First-principles data

rev-vdW-DF2 gives substitutional S on one Si site 2.7 Å below the Si-terminated IrSi(011) surface (crystal axes b, a, c in order of increasing length) (remark: this method missed its lab check on pure metals) a substitution energy (S taken from gaseous H2S minus H2, Si returned to solid Si) of 1.93 eV.
RPBE on rescaled rev-vdW-DF2 geometries gives Sn_Mo in Mo(111) (site depth 2.5 Å) (remark: the same calculation in rev-vdW-DF2 missed its lab check on pure metals) a substitution energy (Sn taken from solid α-Sn, Mo returned to solid Mo) of 1.37 eV and a segregation energy (from the like site 5.2 Å deep, negative if this site is favored) of 0.18 eV.